compound, symmetry, system, functional, cell volume per atom [Å³ per atom]
Nb2Zr2HfN5, #160, under 12 GPa, PET-OMAD-S (machine-learned potential), 10.7
TiSiO4, #187, -0.5% axial strain in the [11-20] direction, DFT (LDA), 20.2